Computed values

RuPt [Pmmn, orthorhombic] by DFT (PBEsol) → electron-phonon coupling parameter 0.408, electronic MFP λe (T = 300 K) 7.325 nm
Co₂NiGe₂ [R3m, rhombohedral], under an applied pressure of 8 GPa by DFT (PBEsol) → electronic density of states near the Fermi level (within about 0.2 eV) 0.482 states/eV per atom
Ag₂PbSiS₂Se₂ [Fmm2, orthorhombic] by DFT-LDA (remark: without LO-TO splitting) → ω_max(Γ) 507 1/cm
Ca4N2ClI [R-3m] by DFT (PBEsol) → average electron effective mass 0.55 m₀
SrC2N2Se2 [C2/c] by r2SCAN meta-GGA → density ρ 3.382 g/cm^3, mean distance to the closest neighbouring atom 1.564 angstrom, lattice parameter a 10.45 angstrom, unit cell dimension b 6.789 angstrom, cell parameter along the c axis 8.241 angstrom, ∠(a, c) of the conventional cell 90.05 degrees
MgAsSe₂Br [C2/m, monoclinic] by DFT (PBEsol) (remark: doubtful) → ε∞ (isotropic average) 9.151, average lattice thermal conductivity at 300 K 1.626 W/(m·K), directionally averaged lattice thermal conductivity at 300 K without isotope scattering 1.639 W/(m·K), mean long-wavelength refractive index 3.025
L12 CrNi₃, uniaxial strain ∥ [001]: -1% by WC → net magnetic moment μ 0.55 μ_B/atom
AcKSe₂ [R3̄m, rhombohedral], biaxial ε∥ = -1%, (0001) plane by DFT (PBEsol) → atomic volume 33.1 Å^3/atom
LaAlCN₂O₂ [P3m1, trigonal] by r2SCAN+rVV10 → atomic volume 13.1 Å^3/atom
Sr8N4Se [F-43m] by DFT (PBEsol) → orientationally averaged effective hole mass (harmonic average) 0.635 m₀, G_Hill 6.94 GPa, polycrystalline Young's modulus (Hill) 19.72 GPa, elastic constant C11 43.10 GPa, elastic constant C12 39.96 GPa, elastic constant C44 16.39 GPa
Na2ThSb2 [P-3m1] by HSE06 hybrid DFT → formation energy from the elements -0.77 eV atom⁻¹
chalcopyrite zinc silicon diarsenide [I4̄2d, tetragonal] by r2SCAN meta-GGA → atomic volume 21.5 Å^3/atom